Computed values

Formula & System & Theory & Remark & Result \\
\hline
W substituting for Ru at the Σ9 (221)[1-10] symmetric tilt grain boundary in CsCl-type RuAl & substituting on the most compressed Ru site, one solute atom per 0.80 nm² & r2SCAN & not checked against measurements & impurity segregation energy with respect to a substitutional lattice site in bulk RuAl (negative if bound) 0.03 eV \\
Ni substituting for Ru at the coincidence interface of RuAl(110) with N-terminated TiN(111) & solute replacing the most open Ru atom, one per 1.64 nm², 13:21 surface-cell coincidence, 11.3° rotation, strain on TiN 1.7% and -1.2% & r2SCAN & not checked against measurements; an idealized interface, with no sites tried inside the TiN & impurity segregation energy with respect to a substitutional lattice site in bulk RuAl (negative if bound) 0.08 eV \\
Mo on the Ru site at the coincidence interface between RuAl(110) and O-terminated α-quartz SiO₂(0001) & area per solute 1.26 nm², supercell with 10:6 surface cells, rotation angle 0°, in-plane strains in SiO₂ of 1.1% and -1% & r2SCAN & not checked against measurements; an idealized interface, with no sites tried inside the SiO2; the partner has distorted; may not be fully relaxed; the host has moments that may be an artifact; the interface was relaxed in a higher electronic state & E_seg,min (from a substitutional site in bulk RuAl, negative if bound) -2.23 eV \\